formula & symmetry & system & method & remark & result \\
\hline
eta-MgZn₂ & - & structure optimized with r2SCAN & LAK & - & Sharvin conductance per unit area through the (0001) plane 0.396 ×10¹⁵ S/m²; Sharvin conductance per unit area through the (10-10) plane 0.423 ×10¹⁵ S/m²; Sharvin conductance per unit area through the (11-20) plane 0.432 ×10¹⁵ S/m²; Sharvin conductance per unit area through the (10-11) plane 0.432 ×10¹⁵ S/m² \\
half-Heusler ZrNiBi & - & structure optimized with r2SCAN & LAK & - & Sharvin conductance per unit area through the (001) plane 0.542 ×10¹⁵ S/m²; Sharvin conductance per unit area through the (110) plane 0.585 ×10¹⁵ S/m²; Sharvin conductance per unit area through the (111) plane 0.613 ×10¹⁵ S/m² \\
ThCr2Si2-type BaRh₂As₂ & - & structure optimized with r2SCAN & r2SCAN & - & Sharvin conductance per unit area through the (001) plane 0.432 ×10¹⁵ S/m²; Sharvin conductance per unit area through the (100) plane 0.511 ×10¹⁵ S/m²; Sharvin conductance per unit area through the (110) plane 0.539 ×10¹⁵ S/m²; Sharvin conductance per unit area through the (101) plane 0.516 ×10¹⁵ S/m²; Sharvin conductance per unit area through the (111) plane 0.540 ×10¹⁵ S/m² \\
La3B2N4 & Immm & r2SCAN structure, axes a < b < c & PBEsol & - & Sharvin conductance per unit area through the (001) plane 0.137 ×10¹⁵ S/m²; Sharvin conductance per unit area through the (100) plane 0.207 ×10¹⁵ S/m²; Sharvin conductance per unit area through the (010) plane 0.206 ×10¹⁵ S/m²; Sharvin conductance per unit area through the (110) plane 0.200 ×10¹⁵ S/m²; Sharvin conductance per unit area through the (101) plane 0.200 ×10¹⁵ S/m²; Sharvin conductance per unit area through the (011) plane 0.191 ×10¹⁵ S/m² \\
LuPd3 & Pm-3m & r2SCAN structure & HSE06 & - & Sharvin conductance per unit area through the (001) plane 0.440 ×10¹⁵ S/m²; Sharvin conductance per unit area through the (110) plane 0.470 ×10¹⁵ S/m²; Sharvin conductance per unit area through the (111) plane 0.499 ×10¹⁵ S/m² \\
Sr2Cu2O5 & Pbam & r2SCAN structure, axes c < a < b & r2SCAN + SOC & it has a gap, or nearly one, in some functional, so may be no metal & Sharvin conductance per unit area through the (111) plane 0.172 ×10¹⁵ S/m² \\
orthorhombic La-Ni compound LaNi & Cmcm & r2SCAN-relaxed structure, a < c < b & r2SCAN & - & Sharvin conductance per unit area through the (001) plane 0.763 ×10¹⁵ S/m²; Sharvin conductance per unit area through the (100) plane 0.625 ×10¹⁵ S/m²; Sharvin conductance per unit area through the (010) plane 0.452 ×10¹⁵ S/m²; Sharvin conductance per unit area through the (110) plane 0.614 ×10¹⁵ S/m²; Sharvin conductance per unit area through the (101) plane 0.722 ×10¹⁵ S/m²; Sharvin conductance per unit area through the (011) plane 0.726 ×10¹⁵ S/m² \\
cubic Ni-Sc-Al compound Ni₂ScAl & Fm-3m & structure optimized with r2SCAN & PBEsol & - & Sharvin conductance per unit area through the (001) plane 0.711 ×10¹⁵ S/m²; Sharvin conductance per unit area through the (110) plane 0.844 ×10¹⁵ S/m²; Sharvin conductance per unit area through the (111) plane 0.929 ×10¹⁵ S/m² \\
B19 MoRh & - & at the r2SCAN equilibrium geometry, lattice constants ordered b < a < c & r2SCAN + SOC & the lattice has imaginary phonons at 295 K in one or more functionals & Sharvin conductance per unit area through the (001) plane 0.959 ×10¹⁵ S/m²; Sharvin conductance per unit area through the (100) plane 1.03 ×10¹⁵ S/m²; Sharvin conductance per unit area through the (010) plane 1.27 ×10¹⁵ S/m²; Sharvin conductance per unit area through the (110) plane 1.27 ×10¹⁵ S/m²; Sharvin conductance per unit area through the (101) plane 1.07 ×10¹⁵ S/m²; Sharvin conductance per unit area through the (011) plane 1.23 ×10¹⁵ S/m² \\
L12 NbRu₃ & - & structure optimized with r2SCAN & LAK & - & Sharvin conductance per unit area through the (001) plane 1.51 ×10¹⁵ S/m²; Sharvin conductance per unit area through the (110) plane 1.50 ×10¹⁵ S/m²; Sharvin conductance per unit area through the (111) plane 1.53 ×10¹⁵ S/m² \\
marcasite-type CoSb₂ & - & r2SCAN-relaxed structure, c < a < b & LAK & - & Sharvin conductance per unit area through the (001) plane 0.442 ×10¹⁵ S/m²; Sharvin conductance per unit area through the (100) plane 0.183 ×10¹⁵ S/m²; Sharvin conductance per unit area through the (010) plane 0.184 ×10¹⁵ S/m²; Sharvin conductance per unit area through the (110) plane 0.187 ×10¹⁵ S/m²; Sharvin conductance per unit area through the (101) plane 0.393 ×10¹⁵ S/m²; Sharvin conductance per unit area through the (011) plane 0.396 ×10¹⁵ S/m² \\
orthorhombic Sc-Rh-In compound Sc₅Rh₂In₄ & Pbam & r2SCAN-relaxed structure, c < a < b & HSE06 & - & Sharvin conductance per unit area through the (001) plane 0.422 ×10¹⁵ S/m²; Sharvin conductance per unit area through the (100) plane 0.244 ×10¹⁵ S/m²; Sharvin conductance per unit area through the (010) plane 0.245 ×10¹⁵ S/m²; Sharvin conductance per unit area through the (110) plane 0.247 ×10¹⁵ S/m²; Sharvin conductance per unit area through the (101) plane 0.421 ×10¹⁵ S/m²; Sharvin conductance per unit area through the (011) plane 0.423 ×10¹⁵ S/m² \\
LuPtIn & P-62m & r2SCAN structure & HSE06 & - & Sharvin conductance per unit area through the (0001) plane 0.647 ×10¹⁵ S/m²; Sharvin conductance per unit area through the (10-10) plane 0.360 ×10¹⁵ S/m²; Sharvin conductance per unit area through the (11-20) plane 0.368 ×10¹⁵ S/m²; Sharvin conductance per unit area through the (10-11) plane 0.630 ×10¹⁵ S/m² \\
orthorhombic Ba-Ir-In compound BaIrIn₄ & Pmma & crystal structure from r²SCAN, cell edges b, c, a in order of increasing length & PBEsol & - & Sharvin conductance per unit area through the (111) plane 0.300 ×10¹⁵ S/m² \\
TiNiSi-type LaPtSn & Pnma & r2SCAN structure, axes b < a < c & LAK & - & Sharvin conductance per unit area through the (111) plane 0.411 ×10¹⁵ S/m² \\
Mo₅SiB₂ T2 phase & - & structure optimized with r2SCAN & r2SCAN & - & Sharvin conductance per unit area through the (001) plane 0.780 ×10¹⁵ S/m²; Sharvin conductance per unit area through the (100) plane 0.678 ×10¹⁵ S/m²; Sharvin conductance per unit area through the (110) plane 0.681 ×10¹⁵ S/m²; Sharvin conductance per unit area through the (101) plane 0.734 ×10¹⁵ S/m²; Sharvin conductance per unit area through the (111) plane 0.717 ×10¹⁵ S/m² \\
La2Ni2I & P-6m2 & r2SCAN structure & r2SCAN + SOC & without dispersion, so weakly bound layers or chains may lie too far apart & Sharvin conductance per unit area through the (0001) plane 0.155 ×10¹⁵ S/m²; Sharvin conductance per unit area through the (10-10) plane 0.370 ×10¹⁵ S/m²; Sharvin conductance per unit area through the (11-20) plane 0.361 ×10¹⁵ S/m²; Sharvin conductance per unit area through the (10-11) plane 0.355 ×10¹⁵ S/m² \\
orthorhombic Y-Pt-Al compound YPtAl & Pnma & at the r2SCAN equilibrium geometry, lattice constants ordered b < a < c & r2SCAN & - & Sharvin conductance per unit area through the (001) plane 0.314 ×10¹⁵ S/m²; Sharvin conductance per unit area through the (100) plane 0.399 ×10¹⁵ S/m²; Sharvin conductance per unit area through the (010) plane 0.418 ×10¹⁵ S/m²; Sharvin conductance per unit area through the (110) plane 0.431 ×10¹⁵ S/m²; Sharvin conductance per unit area through the (101) plane 0.392 ×10¹⁵ S/m²; Sharvin conductance per unit area through the (011) plane 0.400 ×10¹⁵ S/m² \\
hexagonal scandium silver germanide ScAgGe & P-62m & structure optimized with r2SCAN & r2SCAN & - & Sharvin conductance per unit area through the (0001) plane 0.122 ×10¹⁵ S/m²; Sharvin conductance per unit area through the (10-10) plane 0.0552 ×10¹⁵ S/m²; Sharvin conductance per unit area through the (11-20) plane 0.0541 ×10¹⁵ S/m²; Sharvin conductance per unit area through the (10-11) plane 0.107 ×10¹⁵ S/m² \\
cubic Sc-Ni-In compound ScNi₂In & Fm-3m & - & HSE06 & not checked against measurements; this method has a lower state, which isn't used & Sharvin conductance per unit area through the (001) plane 0.759 ×10¹⁵ S/m²; Sharvin conductance per unit area through the (110) plane 0.829 ×10¹⁵ S/m²; Sharvin conductance per unit area through the (111) plane 0.884 ×10¹⁵ S/m²; ⟨G/A⟩ in the ballistic limit, averaged over all plane normals 0.827 ×10¹⁵ S/m² \\
Li2PdIn & F-43m & - & LAK & not checked against measurements & Sharvin conductance per unit area through the (001) plane 0.859 ×10¹⁵ S/m²; Sharvin conductance per unit area through the (110) plane 0.819 ×10¹⁵ S/m²; Sharvin conductance per unit area through the (111) plane 0.843 ×10¹⁵ S/m²; ⟨G/A⟩ in the ballistic limit, averaged over all plane normals 0.839 ×10¹⁵ S/m² \\
orthorhombic niobium nickel boride NbNiB₂ & Pnma & at the r2SCAN equilibrium geometry, lattice constants ordered b < a < c & PBEsol & - & Sharvin conductance per unit area through the (111) plane 0.355 ×10¹⁵ S/m² \\
Nb₂GaC MAX phase & P6₃/mmc & structure optimized with r2SCAN & PBEsol & - & Sharvin conductance per unit area through the (0001) plane 0.385 ×10¹⁵ S/m²; Sharvin conductance per unit area through the (10-10) plane 0.626 ×10¹⁵ S/m²; Sharvin conductance per unit area through the (11-20) plane 0.625 ×10¹⁵ S/m²; Sharvin conductance per unit area through the (10-11) plane 0.624 ×10¹⁵ S/m² \\
TaNi2 & I4/mmm & r2SCAN structure & HSE06 & the lattice has imaginary phonons at 295 K in one or more functionals & Sharvin conductance per unit area through the (001) plane 0.476 ×10¹⁵ S/m²; Sharvin conductance per unit area through the (100) plane 0.543 ×10¹⁵ S/m²; Sharvin conductance per unit area through the (110) plane 0.596 ×10¹⁵ S/m²; Sharvin conductance per unit area through the (101) plane 0.542 ×10¹⁵ S/m²; Sharvin conductance per unit area through the (111) plane 0.588 ×10¹⁵ S/m² \\
tetragonal strontium palladium germanide SrPd₂Ge₂ & I4/mmm & structure optimized with r2SCAN & r2SCAN + SOC & - & Sharvin conductance per unit area through the (001) plane 0.602 ×10¹⁵ S/m²; Sharvin conductance per unit area through the (100) plane 0.681 ×10¹⁵ S/m²; Sharvin conductance per unit area through the (110) plane 0.654 ×10¹⁵ S/m²; Sharvin conductance per unit area through the (101) plane 0.683 ×10¹⁵ S/m²; Sharvin conductance per unit area through the (111) plane 0.668 ×10¹⁵ S/m² \\
Rb4Au7Sn2 & R-3m & r2SCAN structure & r2SCAN & - & Sharvin conductance per unit area through the (0001) plane 0.200 ×10¹⁵ S/m²; Sharvin conductance per unit area through the (10-10) plane 0.147 ×10¹⁵ S/m²; Sharvin conductance per unit area through the (11-20) plane 0.145 ×10¹⁵ S/m²; Sharvin conductance per unit area through the (10-11) plane 0.149 ×10¹⁵ S/m² \\
Ti2InC & P63/mmc & - & LAK & not checked against measurements & Sharvin conductance per unit area through the (0001) plane 0.138 ×10¹⁵ S/m²; Sharvin conductance per unit area through the (10-10) plane 0.471 ×10¹⁵ S/m²; Sharvin conductance per unit area through the (11-20) plane 0.442 ×10¹⁵ S/m²; Sharvin conductance per unit area through the (10-11) plane 0.466 ×10¹⁵ S/m²; ⟨G/A⟩ in the ballistic limit, averaged over all plane normals 0.383 ×10¹⁵ S/m² \\
W2N & I41/amd & r2SCAN structure & PBEsol & the lattice has imaginary phonons at 295 K in one or more functionals & Sharvin conductance per unit area through the (001) plane 0.754 ×10¹⁵ S/m²; Sharvin conductance per unit area through the (100) plane 0.908 ×10¹⁵ S/m²; Sharvin conductance per unit area through the (110) plane 0.905 ×10¹⁵ S/m²; Sharvin conductance per unit area through the (101) plane 0.895 ×10¹⁵ S/m²; Sharvin conductance per unit area through the (111) plane 0.902 ×10¹⁵ S/m² \\
Cu3P & P-3m1 & r2SCAN structure & r2SCAN & the lattice has imaginary phonons at 295 K in one or more functionals & Sharvin conductance per unit area through the (0001) plane 0.451 ×10¹⁵ S/m²; Sharvin conductance per unit area through the (10-10) plane 0.575 ×10¹⁵ S/m²; Sharvin conductance per unit area through the (11-20) plane 0.566 ×10¹⁵ S/m²; Sharvin conductance per unit area through the (10-11) plane 0.575 ×10¹⁵ S/m² \\
tetragonal LaRh₂B₂C & I4/mmm & structure optimized with r2SCAN & LAK & - & Sharvin conductance per unit area through the (001) plane 0.407 ×10¹⁵ S/m²; Sharvin conductance per unit area through the (100) plane 0.559 ×10¹⁵ S/m²; Sharvin conductance per unit area through the (110) plane 0.546 ×10¹⁵ S/m²; Sharvin conductance per unit area through the (101) plane 0.538 ×10¹⁵ S/m²; Sharvin conductance per unit area through the (111) plane 0.538 ×10¹⁵ S/m² \\
tetragonal yttrium palladium silicide YPd₂Si₂ & I4/mmm & structure optimized with r2SCAN & r2SCAN + SOC & - & Sharvin conductance per unit area through the (001) plane 0.816 ×10¹⁵ S/m²; Sharvin conductance per unit area through the (100) plane 0.556 ×10¹⁵ S/m²; Sharvin conductance per unit area through the (110) plane 0.542 ×10¹⁵ S/m²; Sharvin conductance per unit area through the (101) plane 0.618 ×10¹⁵ S/m²; Sharvin conductance per unit area through the (111) plane 0.568 ×10¹⁵ S/m² \\
cubic Y-Mg-Cu compound YMgCu₄ & F-43m & - & TASK & not checked against measurements & Sharvin conductance per unit area through the (001) plane 0.508 ×10¹⁵ S/m²; Sharvin conductance per unit area through the (110) plane 0.567 ×10¹⁵ S/m²; Sharvin conductance per unit area through the (111) plane 0.570 ×10¹⁵ S/m²; ⟨G/A⟩ in the ballistic limit, averaged over all plane normals 0.551 ×10¹⁵ S/m² \\